DFT results

According to HSE06 on r2SCAN+rVV10 geometries, Si-doped t-HfO2 (P42/nmc, 6.25% Si on cation sites) (in-plane cell vectors of the polar phase's (111) plane scaled by -2% biaxial strain, own orientation of lowest energy, one special quasi-random Hf30Si2O64 cell) (remark: not checked against measurements; the tetragonal cell is distorted, and is tetragonal only on average) has a calculated energy band gap (counting any defect levels) of 6.23 eV. According to HSE06 on r2SCAN+rVV10 geometries, polar Pca2₁ ZrO2 containing Sc on 6.25% of cation sites together with compensating O-site vacancies on 1.56% of O sites (-2% biaxially strained (111) film, disorder represented by a single Zr30Sc2O63 SQS, concerted polarization flip along the tetragonal pathway) has a calculated energy band gap (at the transition state) of 5.26 eV. According to DFT (LDA), layered hexagonal GaN alloyed with Mg and Si (8.33% and 8.33% of the cation sublattice, respectively), flat layers imposed (zero stress, one Ga40Mg4Si4N48 special quasirandom structure (SQS)) (remark: the same calculation in HSE06 missed its lab check) has a calculated energy band gap (counting any defect levels) of 1.74 eV. At the DFT-r2SCAN level, monoclinic ZrO2 (P21/c) with compensating vacancies on 3.12% of the O sites and 12.5 cat.% Y successively filling adjacent cation planes perpendicular to the b axis of the polar phase (unstrained Zr28Y4O62 supercell) (remark: not checked against measurements) shows a calculated energy band gap (counting any defect levels) of 4.00 eV. At the HSE06 on r2SCAN+rVV10 geometries level, lutetium-doped GaN, hexagonal BN-like polymorph with planarity enforced, 8.33% cation-site doping (epitaxially strained to the (0001) plane of the wurtzite phase at +3% biaxial strain, single Ga44Lu4N48 SQS) (remark: this method missed its lab check) shows a calculated energy band gap (counting any defect levels) of 2.69 eV. At the DFT (LDA) level, scandium-doped AlN, hexagonal BN-like polymorph with planarity enforced, 45.8% cation-site doping (zero stress, one Al26Sc22N48 special quasirandom structure (SQS)) (remark: the same calculation in HSE06 missed its lab check) shows a calculated energy band gap (counting any defect levels) of 1.09 eV. At the DFT-HSE06 level, Pca21-phase ZrO2 doped with 12.5% Gd and 6.25% Ge (cation-site basis) and containing 3.12% compensating O vacancies (O-site basis) (zero stress, one Zr26Gd4Ge2O62 special quasirandom structure (SQS)) (remark: not checked against measurements; the polar phase is strongly distorted; 4f levels left out) shows a calculated energy band gap (counting any defect levels) of 5.40 eV. According to DFT-HSE06, wurtzite-structure Ga0.75Sc0.25N with 8.33% of its cation sites occupied by La (zero stress, one Ga32Sc12La4N48 special quasirandom structure (SQS)) (remark: this method missed its lab check) has a calculated energy band gap (counting any defect levels) of 3.05 eV. According to HSE06 on r2SCAN+rVV10 geometries, polar Pca2₁ Hf0.5Zr0.5O2 containing Al on 6.25% of cation sites together with compensating O-site vacancies on 1.56% of O sites ((001)-oriented film at 0% epitaxial strain, biaxial, one Hf15Zr15Al2O63 special quasirandom structure, uniform switching in which polar layers become spacers and vice versa) has a calculated energy band gap (at the transition state) of 5.09 eV. At the HSE06 on r2SCAN+rVV10 geometries level, Pca2₁ ZrO2 ((011)-oriented film, +2% biaxial strain) (remark: not checked against measurements) shows a calculated energy band gap of 5.47 eV. According to HSE06 on r2SCAN+rVV10 geometries, o-HfO2 (Pbcn) (εxx = εyy = +1% referred to the polar phase's (101) plane, this phase's own lowest-energy orientation) (remark: not checked against measurements) has a calculated energy band gap of 6.41 eV. According to DFT (LDA), tetragonal (P42/nmc) Hf0.5Zr0.5O2 with Mn on 6.25% of the cation sites and compensating vacancies on 3.12% of the O sites (stress-free, one quasi-random Hf15Zr15Mn2O62 cell) (remark: not checked against measurements) has a calculated energy band gap (counting any defect levels) of 1.45 eV. According to HSE06 on r2SCAN+rVV10 geometries, lanthanum and niobium co-doped tetragonal-phase HfO2 (P42/nmc), at 6.25% and 6.25% of cation sites, respectively (in-plane cell vectors of the polar phase's (001) plane scaled by -2% biaxial strain, own orientation of lowest energy, one special quasi-random Hf28La2Nb2O64 cell) (remark: not checked against measurements; the tetragonal cell is distorted, and is tetragonal only on average) has a calculated energy band gap (counting any defect levels) of 4.88 eV. At the HSE06 on r2SCAN+rVV10 geometries level, m-phase Hf0.5Zr0.5O2 (P21/c) with a titanium content of 12.5% of all cations (in-plane cell vectors of the polar phase's (001) plane scaled by 0% biaxial strain, own orientation of lowest energy, one special quasi-random Hf14Zr14Ti4O64 cell) (remark: not checked against measurements) shows a calculated energy band gap (counting any defect levels) of 4.70 eV. At the HSE06 on r2SCAN+rVV10 geometries level, polar Pca2₁ HfO2 containing Ba on 3.12% of cation sites together with compensating O-site vacancies on 1.56% of O sites ((001) thin film, in-plane biaxial strain -1%, one Hf31BaO63 quasirandom supercell, homogeneous ferroelectric switching along the Pbcm path in which O²⁻ penetrates the cation planes) shows a calculated energy band gap (at the transition state) of 5.17 eV. According to HSE06 on r2SCAN+rVV10 geometries, oxygen-deficient tetragonal Hf0.5Zr0.5O2 (P42/nmc), 3.12% of O sites vacant with no charge compensation (in-plane cell vectors of the polar phase's (001) plane scaled by 0% biaxial strain, own orientation of lowest energy, one special quasi-random Hf16Zr16O62 cell) (remark: not checked against measurements) has a calculated energy band gap (counting any defect levels) of 1.97 eV. According to DFT-HSE06, m-Hf0.5Zr0.5O2 (space group P21/c) with substitutional V at 12.5% of cation sites and N at 6.25% of anion sites (zero stress, one Hf14Zr14V4O60N4 special quasirandom structure (SQS)) (remark: not checked against measurements) has a calculated energy band gap (counting any defect levels) of 3.77 eV. According to HSE06 on r2SCAN+rVV10 geometries, tetragonal (P42/nmc) HfO2 with Lu on 6.25% of the cation sites and compensating vacancies on 1.56% of the O sites (stress-free, one quasi-random Hf30Lu2O63 cell) (remark: not checked against measurements) has a calculated energy band gap (counting any defect levels) of 5.99 eV. At the HSE06 on r2SCAN+rVV10 geometries level, zinc blende GaN doped with 4.17% Nd on the cation sites (zero stress, one Ga46Nd2N48 special quasirandom structure (SQS)) (remark: this method missed its lab check; 4f levels left out) shows a calculated energy band gap (counting any defect levels) of 3.04 eV. According to HSE06 on r2SCAN+rVV10 geometries, Pca2₁ ZrO2 with In on 3.12% and Nb on 3.12% of the cation sites (zero stress, single Zr30InNbO64 SQS, lowest-energy unconstrained switching path found, 32 f.u. reversed) has a calculated energy band gap (at the transition state) of 4.91 eV. At the DFT-HSE06 level, monoclinic (P21/c) HfO2 with Er on 18.8% of the cation sites and compensating vacancies on 4.69% of the O sites (stress-free, one quasi-random Hf26Er6O61 cell) (remark: not checked against measurements; 4f levels left out) shows a calculated energy band gap (counting any defect levels) of 5.36 eV. According to DFT-r2SCAN, wurtzite-structure ZnO with 16.7% of its cation sites occupied by Ca (zero stress, one Zn40Ca8O48 special quasirandom structure (SQS)) (remark: the same calculation in HSE06 missed its lab check) has a calculated energy band gap (counting any defect levels) of 1.73 eV. According to DFT-PBEsol, polar Pca2₁ ZrO2 containing Ga on 6.25% of cation sites together with compensating O-site vacancies on 1.56% of O sites ((001) film, biaxial strain ε = -1%, one quasi-random cation arrangement in a Zr30Ga2O63 cell) (remark: not checked against measurements) has a calculated energy band gap (counting any defect levels) of 3.62 eV. At the DFT-r2SCAN level, Pca2₁ Hf0.5Zr0.5O2 with Sc on 12.5% and Nb on 12.5% of the cation sites (zero stress, one Hf12Zr12Sc4Nb4O64 special quasirandom structure (SQS)) (remark: not checked against measurements) shows a calculated energy band gap (counting any defect levels) of 3.47 eV.